Calculated properties

monoclinic HfO2 [P2_1/c], technetium incorporated on the hafnium sublattice, charge -1, spin 1, about C1 symmetry, nucleus: Hf with 7 O at 2.04 to 2.24 Å, 3.33 Å from the atom with the most spin / DD-PBE0 on HSE06 geometries (remark: hardly checked against measurements for such a metal; the isotropic part lacks core polarization) / isotropic hyperfine coupling constant of ¹⁷⁷Hf 5.85 MHz / ¹⁷⁷Hf dipolar HFC A_dip (A∥ = A_iso + 2A_dip) 0.32 MHz